{"compound": "Sc2CoZn", "space_group": "No. 225", "method": "DFT-r2SCAN", "ρ [g/cm³]": 5.19, "decomposition energy ΔE_d (compound minus competing phases) [meV/atom]": 48, "cohesive energy per atom [eV per atom]": 3.89, "density of states at the Fermi energy [per eV per atom]": 0.53}
{"compound": "δ′-NbN", "space_group": "P63/mmc", "method": "DFT-r2SCAN", "ρ [g/cm³]": 8.33, "decomposition energy ΔE_d (compound minus competing phases) [meV/atom]": 27, "cohesive energy per atom [eV per atom]": 6.92, "density of states at the Fermi energy [per eV per atom]": 0.17, "experimental value": "NbN (hexagonal): density 8.43 g/cm³; NbN (phase not stated): cohesive energy 7.51 eV per atom"}